{"formula": "C6H10N22O4", "sg": "P-1", "xc": "rVV10", "min. optical phonon freq. at Γ (imag. as negative) [1/cm]": 42.68}